PBEsol predicts that rhombohedral CuK₄RbSb₂ (space group R3̄m, rhombohedral) has a mean atomic volume of 35.3 Å³/atom.

HSE06 gives ZrSeTe (space group I212121) a mean atomic volume of 38.8 Å³/atom.

rev-vdW-DF2 predicts that Bi4Ti3O12 (space group I4/mmm) (remark: doubtful: two programs disagree under rev-vdW-DF2) has a conduction-band effective mass of 0.59 mₑ.

WC predicts that cubic MoS₃Sr (space group Pm3̄m, cubic) has a N(E) within ~0.2 eV of EF of 0.510 states/eV per atom.

PBEsol predicts that Ba4Ta2O9 (space group P63/m) (+2.4% uniaxial strain along [1-100], other dimensions held) has a strain energy Es of 3.780 meV per atom and a σ (uniaxial, tension positive) of 3.211 GPa.

PBEsol gives YCuAlGa (space group Cmc21) a compression modulus of 94 GPa.

HSE06 predicts that trigonal Al₅Pt (space group P3̄m1, trigonal) (remark: doubtful: it includes the strain energy of another functional's geometry) has a heat of formation of -0.32 eV/atom.

r2SCAN predicts that monoclinic C₆CrMo₂NbW₂ (space group Cm, monoclinic) (-3.6% biaxial strain in the (001) plane) has a mean atomic volume of 9.8 Å³/atom.